Computed values

[transition-state theory on HSE06-D3(BJ)//r2SCAN+rVV10] amorphous HfO2 with 6.7 OH/nm², HfI4 adsorbed on a full inhibitor layer of aniline (bound by aniline + OH* → C6H6N* + H2O; 4.2 per nm²), less one molecule per cell,, simulation cell cross-section 1.19 nm² (remark: not checked against measurements; one patch of a glass that a learned potential made; with estimated vibrations): Arrhenius activation energy of molecular desorption (250 °C) = 0.99 eV, log10 of the rate constant of molecular desorption in s⁻¹ (150 °C) = 6.0, log10 of the rate constant of molecular desorption in s⁻¹ (250 °C) = 8.3, log10 of the rate constant of molecular desorption in s⁻¹ (350 °C) = 9.8
[transition-state theory on r2SCAN+rVV10] pristine W(110), MoCl5 adsorbed on a full inhibitor layer of diethyl sulfide (bound by Et2S → C2H5S* + C2H5*; 2.7 per nm²), less one molecule per cell,, simulation cell cross-section 1.48 nm² (remark: not checked against measurements; the inhibitors move aside, over an unknown barrier; with estimated vibrations): Arrhenius activation energy of molecular desorption (400 °C) = 5.89 eV, log10 of the prefactor of molecular desorption in s⁻¹ (400 °C) = 17.7, log10 of the rate constant of molecular desorption in s⁻¹ (250 °C) = -39.1, log10 of the rate constant of molecular desorption in s⁻¹ (400 °C) = -26.4, log10 of the rate constant of molecular desorption in s⁻¹ (550 °C) = -18.4